Simulation summary

| crystal | system | functional | remark | result |
|---|---|---|---|---|
| diamond-cubic Ge | nearest-neighbor Sn(Ge)–Bi(Ge) pair, at the measured lattice, charge +1, atom: Ge with 3 Ge at 2.43 to 2.44 Å and 1 Bi at 2.67 Å, 2.7 Å from the defect | HSE06 ΔSCF on r2SCAN geometries | such values missed their lab check; one k-point can split like atoms by about 0.3 eV | EB(Ge 2p) − EB(Ge 2p, perfect crystal) 0.37 eV |
| commensurately grown Si0.5Ge0.5 on the (001) surface of silicon | Ge atom (bonded to 1 Si at 2.40 Å and 2 Ge at 2.45 to 2.60 Å; 2.1 Å from the defect's centre; 4.9 Å into the Si0.5Ge0.5 from the interface) at a Ge vacancy (charge 0; 3.5 Å into the Si0.5Ge0.5 from the interface) in a stack | PBEsol ΔSCF on HSE06 geometries | atoms' shifts narrowly missed their lab check; one small model of the interface | Ge 2p core-level shift relative to the mean binding energy inside defect-free Si0.5Ge0.5 -0.23 eV; initial-state contribution to the Ge 2p core-level shift relative to the mean line position inside defect-free Si0.5Ge0.5 0.07 eV; contribution of final-state effects to the germanium 2p XPS peak shift from the mean position inside the Si0.5Ge0.5 without the defect -0.30 eV |